- thermal ALD of RuSi using [RuCl2(CO)3]2 followed by SiH3N(CH3)2 on Ru/Si-terminated CsCl-type RuSi(110), doses: 10 Pa for 2 s then 100 Pa for 10 s, with 5 s purges: a mean-field microkinetic model on RPBE//rev-vdW-DF2 (worse than guessing on published processes) (remark: this model missed its lab check; growth from the precursor alone may be false; the model has no sink for the precursor's carbon, so any that stays limits growth; some by-products' volatility is assumed; saturation is unsure, as dense layers rebuild the surface; unlimited, CVD-like growth from an endless supply of gas, off the film's composition, with solid C favoured; the amount may depend on the film's assumed reach) net Ru deposition per ALD cycle at 400 °C 18 atoms/nm², net Si deposition per ALD cycle at 400 °C 28 atoms/nm²